[B2GP-PLYP-D3(BJ)//ωB97X-D3(BJ)] dissociative electron ionisation of an isolated MnH(CO)3 molecule into Mn(CO)3⁺, atomic hydrogen and 2 outgoing electrons (remark: not checked against measurements; a ground state's spin is unsure; spin-contaminated): thermochemical threshold energy at 0 K = 9.13 eV
[PBE0-D3(BJ)//ωB97X-D3(BJ)] the gas-phase dissociative ionization e⁻ + MoOCl(OtBu) → MoOCl⁺ + OtBu + 2 e⁻ (remark: not checked against measurements): thermochemical threshold energy at 0 K = 12.47 eV
[B2GP-PLYP-D3(BJ)//ωB97X-D3(BJ)] dissociative electron attachment to gas-phase TaBr4 yielding Br⁻ and TaBr3 (remark: not checked against measurements; a ground state's spin is unsure): thermochemical threshold energy at 0 K = 0.75 eV
[PBE0-D3(BJ)//ωB97X-D3(BJ)] the gas-phase dissociative electron attachment e⁻ + ZrMe(OMe) → ZrMe + OCH3⁻ (remark: not checked against measurements; a ground state's spin is unsure): thermochemical threshold energy at 0 K = 3.56 eV